DFT results

LDA gives HfTiNbGa in P4mm an enthalpy of formation of -0.29 eV per atom.
PET-OMat-S (machine-learned potential) predicts that kesterite Cu₂ZnGeS₄ in I4̄ has a mean atomic volume of 19.0 Å^3/atom.
LAK predicts that LuBiC₃N₆ in R3 has a photon energy at which the absorption coefficient reaches 10 μm⁻¹ of 3.418 eV, a reflectivity at 589 nm of 14.98 %, a refractive index at 589 nm of 2.263, an absorption index k at 589 nm of 0.000, a refractive index at 193 nm of 1.518 and an absorption index k at 193 nm of 1.047.
rMS-RPBEl predicts that Fe₃NiSi₄ in R3 has a calculated band gap of 0.00 eV.
vdW-DF-C09 predicts that an isolated sheet of ZnBr₂ has an EA of 3.43 eV.
mBEEF predicts that U₂RuGa₈ in P4/mmm (+2.4% [001] uniaxial strain) (remark: not the ground state) has a density of electronic states g(E) within roughly 0.4 eV on either side of the Fermi level of 0.789 states/eV per atom, a spin polarization near the Fermi level of 36.47 % and a max. atomic spin moment m_s of 2.107 Bohr magnetons.
GLLB-SC gives MgHg₂Zn₃Te₆ in Pmm2 (under an applied pressure of 2 GPa) a calculated min. direct gap of 1.205 eV.
r2SCAN gives Fe₈Al₂Si in C2/m (alternating spin-up and spin-down (010) planes) a calculated band gap of 0.00 eV.
r2SCAN gives CaGaSbS in R3m a mean atomic volume of 30.6 Å^3/atom.
HSE06 predicts that In₃Al₃P₂As₄ in P3m1 has a calculated min. direct gap of 1.352 eV and a median photon energy hν for optical transitions of 4.811 eV.
SevenNet-l3i5 (machine-learned potential) predicts that ZrTiCoSi2 in I-4m2 has a mean atomic volume of 15.3 Å^3/atom.
PBEsol gives Y₂As in P4/nmm a density of electronic states g(E) within roughly 0.2 eV on either side of the Fermi level of 0.735 states/eV per atom, an isotropic shear modulus μ (Hill approximation) of 48.89 GPa, a polycrystalline Young's modulus (Hill) of 120.2 GPa, a second-order elastic constant C11 of 125.2 GPa, a second-order elastic constant C12 of 46.99 GPa and a second-order elastic constant C13 of 36.65 GPa.
PET-MAD-S 1.6 (machine-learned potential) predicts that Cu₂HgGeSe₃Te in Cm has a mean atomic volume of 24.6 Å^3/atom.
optB86b-vdW predicts that ZB InP (shear strain of +4.5% between the [001] and [110] directions) has a harmonic mean of the directional hole effective masses of 0.093 m₀, an energy difference ΔE with respect to the unstrained lattice of 6.734 meV/atom and a shear stress component of 1.846 GPa. Measurements on unstrained InP (zincblende, F-43m) find a hole mass of 0.6 m_e.
HSE06 predicts that NaLiZnTe2 in P3m1 (+1.5% biaxial strain in the (0001) plane) has an a of 4.538 Å, a lattice parameter c of 7.583 Å, a mass density of 4.304 g/cm^3, an average nearest-neighbor distance of 2.788 Å, a shortest Li–neighbor distance in the first coordination shell of 2.724 Å and a maximum distance from Li to its first-shell neighbors of 3.228 Å.
PET-OMAD-S (machine-learned potential) predicts that PbZn3Te4 in R3m (remark: without LO-TO splitting) has a maximum zone-center phonon frequency (no LO-TO splitting) of 186 cm-1.
HSE06 predicts that Mg₂CdZnO₄ in P3m1 (biaxially strained by -1.2% in the (0001) plane) has a m_e* of 0.35 m₀.
HSE12s gives SrScS2 in R-3m a density of electronic states g(E) within roughly 0.2 eV on either side of the Fermi level of 0.359 states/eV per atom, an average electron speed at the Fermi level of 6.061 10⁵ m/s, an isotropic shear modulus μ (Hill approximation) of 52.33 GPa, a polycrystalline Young's modulus (Hill) of 128.5 GPa, a second-order elastic constant C11 of 139.8 GPa and a second-order elastic constant C12 of 38.23 GPa.
rev-vdW-DF2 gives ZnZr in Pm3̄m a density of electronic states g(E) within roughly 0.2 eV on either side of the Fermi level of 0.306 states/eV per atom and an average electron speed at the Fermi level of 3.242 10⁵ m/s.
LDA predicts that HfZr₃Pb₂As₂ in P3m1 has a density of electronic states g(E) within roughly 0.4 eV on either side of the Fermi level of 0.687 states/eV per atom.
rVV10 predicts that In₄PbGe₃Te₄ in Pm has a mean atomic volume of 34.5 Å^3/atom.
CHGNet 0.3.0 (machine-learned potential) gives NiVO₄ in Imma a mean atomic volume of 10.3 Å^3/atom.
r2SCAN predicts that Sr₃Ga₃Ge₂TaO₁₄ in P321 ((0001) in-plane biaxial strain of +3%, no out-of-plane cell relaxation) has a m_e* of 0.42 m₀.
vdW-DF2 gives Nb3Au2 in I4/mmm (-3% uniaxial strain along [001]) a density of electronic states g(E) within roughly 0.2 eV on either side of the Fermi level of 0.661 states/eV per atom.